optB86b-vdW run on MoTi2CN2 (Imm2) finished: DOS within ~0.2 eV of EF = 0.417 states/eV per atom
PBEsol run on vanadium telluride VTe2, 2D sheet (remark: doubtful) finished: cell length a = 3.489 Å
PBEsol run on NbTaCSi (R3m) finished: DOS within ~0.2 eV of EF = 0.664 states/eV per atom, average Fermi velocity = 5.074 10⁵ m/s
r²SCAN run on Sn2VTaS6TeSe (P3m1) finished: DOS within ~0.4 eV of EF = 0.327 states/eV per atom, near-EF spin polarization = 35.60 %, maximum spin magnetic moment on a single atom = 1.408 Bohr magnetons
PBE run on LiSiNO (Pca2_1), [010] axis strained uniaxially by -1.2% finished: calculated band-gap energy = 5.35 eV
MS2 run on TiGeO4 (F-43m) finished: calculated band-gap energy = 4.53 eV
r²SCAN run on calcium tungsten oxide CaWO4 (I4_1/amd) finished: enthalpy of formation = -2.82 eV/atom [observed: CaWO4 (I41/a): formation enthalpy = -1645.2 kJ/mol (single crystal, 298 K)]
r²SCAN run on Cs2YAgF6 (Fm-3m), +4.5% biaxial strain in the (110) plane (remark: doubtful) finished: hole effective mass mh* harmonically averaged over directions = 2.476 m_0
PBEsol run on MnBaO2S (P4/mmm) finished: enthalpy of formation = -1.57 eV/atom
PBE run on cesium gold bromide CsAuBr3 (I4/mmm), in the CsAuI3 lattice (remark: without LO-TO splitting) finished: highest Γ-point phonon frequency = 233 cm^-1
PBE run on Fe4GeSi3 (R3), +3% equibiaxial strain in (0001) finished: density of states at the Fermi energy = 0.842 states/eV per atom, near-EF spin polarization = -69.29 %, maximum spin magnetic moment on a single atom = 1.129 Bohr magnetons, strain-induced change in total energy = 22.38 meV atom⁻¹, ⟨σ∥⟩ (tension positive) = 10.08 GPa
PBE run on wurtzite CdS (remark: doubtful) finished: static dielectric constant = 10.0 [observed: static permittivity = 8.9 (300 K)]